Computed values

With r2SCAN, we obtain for a Pb₂FeOsO₆(211) slab (I4mm) (remark: may be polar) a surface formation energy of 0.80 J/m².
With r2SCAN, we obtain for the (01-12) surface of Ta5Nb3O12 (P321) a surface formation energy of 1.45 J/m².
With r2SCAN, we obtain for a CdIn₂SiTe₄(310) slab (I4̄2m) a surface formation energy of 0.14 J/m².
With r2SCAN, we obtain for a Sr₂AlRhO₆(111) slab (Cm) a surface formation energy of 1.21 J/m².
Calculations on an orthorhombic SiS₂(010) slab with r²SCAN+rVV10 yield a surface formation energy of 0.11 J/m².
With r2SCAN, we obtain for a TlAlO₃(101̄1) slab (P6₃/mmc) a surface formation energy of 0.89 J/m².
Calculations on a Cs₂NaFeF₆(100) slab (Fm3̄m) with r2SCAN yield a surface formation energy of 0.43 J/m².
With r2SCAN, we obtain for an ε-Cu₁₅Si₄(110) slab a surface formation energy of 1.61 J/m².